* cubic CaF2, Al interstitial, in the lowest form on its migration path: GGA-PBEsol (remark: a rival form or path lies close; not checked against measurements) relaxation volume (charge +1, Fermi level at the valence band top) 23.3 Å³, relaxation volume (charge +1, Fermi level at the conduction band bottom) 34.2 Å³
* 4H-SiC, complex of a P dopant on a C site and a Mg dopant on a Si site, in its lowest form at each charge: r²SCAN (remark: not checked against measurements) relaxation volume (charge -1, Fermi level at the valence band top) 18.2 Å³, relaxation volume (charge -1, Fermi level at the conduction band bottom) 17.8 Å³, slope of the formation energy with tensile biaxial strain in the (001) plane (charge -1, Fermi level at the valence band top) -522 meV/%, slope of the formation energy with tensile strain under uniaxial stress along [100] (charge -1, Fermi level at the valence band top) -209 meV/%
* diamond cubic Si (Fd-3m), complex of a Fe interstitial and Ga on a lattice site, in its lowest form at each charge: DD-r²SCAN relaxation volume (charge +1, Fermi level at the valence band top) 8.4 Å³, relaxation volume (charge +1, Fermi level at the conduction band bottom) 5.7 Å³, slope of the formation energy with tensile biaxial strain in the (001) plane (charge +1, Fermi level at the valence band top, minimum over orientations) -67 meV/%, slope of the formation energy with tensile biaxial strain in the (001) plane (charge +1, Fermi level at the valence band top, maximum over orientations) -63 meV/%, slope of the formation energy with tensile strain under uniaxial stress along [110] (charge +1, Fermi level at the valence band top, minimum over orientations) -42 meV/%, slope of the formation energy with tensile strain under uniaxial stress along [110] (charge +1, Fermi level at the valence band top, maximum over orientations) -17 meV/%
* zinc-blende ZnSe (F-43m), Fe dopant on a Zn site, in its lowest form at each charge: DD-r²SCAN (remark: not checked against measurements) relaxation volume (charge +1, Fermi level at the valence band top) 4.0 Å³, relaxation volume (charge +1, Fermi level at the conduction band bottom) 15.2 Å³, slope of the formation energy with tensile biaxial strain in the (001) plane (charge +1, Fermi level at the valence band top) -14 meV/%, slope of the formation energy with tensile strain under uniaxial stress along [110] (charge +1, Fermi level at the valence band top) -7 meV/%